First-principles data

Formula, Symmetry, Case, Method, Remark, Result
(11-20)-oriented hexagonal W3MoC4 surface, "P-6m2, No. 187", slab thickness = 7.2 Å, optPBE-vdW, doubtful: it includes the strain energy of another functional's geometry, E_surf 3.81 J/m^2
hexagonal CaPd12, "P6/mmm, No. 191", "Co substituting for Pd (CoPd) (10-fold site), substituted fraction x = 1/36", r2SCAN, doubtful, total magnetization of the cell 7.664 μ_B
Si7Ge3Sn4, P1, "neutral Sn-on-Ge antisite (next to 4 Sn), 28-atom cell", r2SCAN, -, average outward movement of the atoms coordinating the defect site 0.132 Å; maximum change in position of a host atom 0.176 Å
hexagonal BaNiO3, "P63mc, No. 186", "Sc substituting for Ba (ScBa), substituted fraction x = 1/6", r2SCAN, -, total magnetization of the cell 1 μ_B; maximum local spin moment 0.327 μ_B
trigonal Ti4Si2CN, "P-3m1, No. 164", -, r2SCAN, -, mean density of states in a window of roughly ±0.4 eV centred on EF 0.395 states/eV per atom
InGaO3 II, -, "Na substituting for In (NaIn), substituted fraction x = 1/6", PBEsol, -, cell parameter a 3.340 Å; lattice parameter c 12.05 Å; mean distance between the dopant and its 6 nearest neighbours 2.366 Å; volume change per atom 0.777 %
(11-20)-oriented rhombohedral KIrS2 surface, "R-3m, No. 166", slab thickness = 9.3 Å, MACE-MPA-0 (machine-learned potential), -, E_surf 0.73 J/m^2
(110)-oriented cubic Ir2ZnAl surface, "Fm-3m, No. 225", slab thickness = 12.7 Å, HSE06, -, calculated bandgap energy 0.00 eV